Computed values

crystal & space group & theory & remark & E$_{form}$ [eV/atom] \\
\hline
Mg2FeGa3 & P63/mmc & r2SCAN meta-GGA & doubtful & -0.09 \\